First-principles data

With HSE, we obtain for the Tl_Al defect in BaAl (R-3m, No. 166) (1 out of 14) (remark: doubtful) a theoretical largest energy gap near the Fermi level of 0.296 eV and a theoretical highest occupied to lowest unoccupied eigenvalue gap of 0.296 eV. With HSE, we obtain for a (001)-oriented TiPd4Ni3Ge4 surface (P-42m, No. 111) (19.2 Å thick layer) a theoretical band-gap energy of 0.00 eV. Calculations on the F_O defect (site 2 of 3) in Bi3GaO6 (P2_1/c, No. 14) (1 out of 24) with GGA-PBEsol yield an a-axis length of 5.511 Å, a b-axis length of 6.288 Å, a c-axis length of 9.662 Å, an average nearest-neighbor distance at the doped site of 2.033 Å and a change in average atomic volume of 1.750 %. With r²SCAN, we obtain for the Ba_Sr defect in Sr2Pt4GaAl3 (C222, No. 21) (1 out of 6) a D(E) averaged from about 0.4 eV below to about 0.4 eV above E_F of 0.451 states/eV per atom. With HISS, we obtain for a freestanding sheet of Mo2SSe2Te (Cm, No. 8) (4L) (remark: doubtful) a CBM effective mass of 0.53 m₀. With HSE, we obtain for Ca2Pd3AgAs4 (P-4m2, No. 115) a D(E) averaged from about 0.4 eV below to about 0.4 eV above E_F of 0.289 states/eV per atom. Calculations on Sc2Au2Zn3 (C2/m, No. 12) with PET-OMAD-S (machine-learned potential) yield a lowest ω_opt(Γ) (< 0 if imaginary) of 64.47 1/cm. Calculations on the C_N defect (site 1 of 4) in GaAl6N7 (Imm2, No. 44) (x_C = 7.14%) with GGA-PBEsol (remark: doubtful: the moment doesn't fit the electron count, so bands are partly filled on this k-mesh) yield a total magnetic moment per cell of 0.872 μB and a largest local magnetic moment (spin contribution) of 0.248 μB. With GGA-PBEsol, we obtain for RhCoAl2 (P4/mmm, No. 123) a D(E) averaged from about 0.4 eV below to about 0.4 eV above E_F of 0.394 states/eV per atom, a spin polarization near the Fermi level of 4.68 % and a largest local magnetic moment (spin contribution) of 0.182 μB. With GGA-PBEsol, we obtain for a (110)-oriented BeHgS2 surface (I-42d, No. 122) (5.8 Å thick layer) an electron affinity χ of 4.03 eV. Calculations on the (010) surface of Mg2Si (Pnma) (10.4 Å film) with vdW-DF2 (remark: doubtful: it includes the strain energy of another functional's geometry) yield an E_surf of 0.73 J m-2. In experiments on CdSe (P63mc), the band gap is 1.74 eV (300 K). Calculations on wurtzite cadmium selenide with DD-RSH-CAM yield a theoretical largest energy gap near the Fermi level of 1.997 eV and a theoretical highest occupied to lowest unoccupied eigenvalue gap of 1.997 eV. Calculations on a freestanding sheet of PtSSe (Cm, No. 8) (1L nanosheet) with HSE06+D3 (remark: doubtful) yield an electron affinity χ of 4.61 eV. Calculations on Cl substituting for S (next to 4 Mg) in Mg3Cd3S2Se4 (P3m1) (1 in 8) with PBEsol+D3(BJ) (remark: doubtful) yield a total magnetic moment per cell of 0.446 μB and a largest local magnetic moment (spin contribution) of 0.012 μB. With PBEsol+DMFT, we obtain for the B_Si defect (site 1 of 2) in Ta2MoSi2C5 (P3m1, No. 156) (1 out of 8) a largest long-lived d-shell local moment in the paramagnetic state of 0.270 μB and a largest equal-time local magnetic moment of any d shell of 1.752 μB. With optB88-vdW, we obtain for a (110)-oriented Fe2CoAl surface (F-43m, No. 216) (9.9 Å thick layer) (remark: doubtful: it includes the strain energy of another functional's geometry) an E_surf of 2.49 J m-2. With HSE, we obtain for the (100) surface of Zn2SiO4 (I-42m) (4.7 Å film) (remark: doubtful: it includes the strain energy of another functional's geometry) an E_surf of 0.91 J m-2. Calculations on a (100)-oriented In3Al2Sb5 surface (Imm2, No. 44) (4.5 Å thick layer) with HSE yield a theoretical band-gap energy of 1.81 eV. With revTPSS, we obtain for Sb substituting for Se (site 4 of 7) in HfSn3SSe7 (P3m1) (1 in 21) (remark: doubtful: the moment doesn't fit the electron count, so bands are partly filled on this k-mesh) a total magnetic moment per cell of 0.750 μB and a largest local magnetic moment (spin contribution) of 0.114 μB. Calculations on a (100) surface slab of TiAu (thickness ≈ 14 Å, Ag substituted for the outermost Au) with HSE yield a theoretical band-gap energy of 0.00 eV. With MS1, we obtain for the Lu_Sc defect (9-fold site) in Sc6Ru5Sn (C2/m, No. 12) (1 out of 12) (remark: doubtful: it includes the strain energy of another functional's geometry) an energy of substitution of 0.36 eV. With PBEsol+DMFT, we obtain for Li11PbNb4O16 (P2, No. 3) a largest long-lived d-shell local moment in the paramagnetic state of 0.823 μB and a largest equal-time local magnetic moment of any d shell of 1.502 μB. Calculations on the Si_O defect (site 1 of 2) in BaNi4O8 (R-3m, No. 166) (1 out of 16) with r²SCAN yield a D(E) averaged from about 0.4 eV below to about 0.4 eV above E_F of 0.154 states/eV per atom, a spin polarization near the Fermi level of 49.24 % and a largest local magnetic moment (spin contribution) of 1.596 μB. With rev-vdW-DF2, we obtain for a freestanding sheet of In3GaSe4 (Pm, No. 6) (1L nanosheet) a CBM effective mass of 0.17 m₀.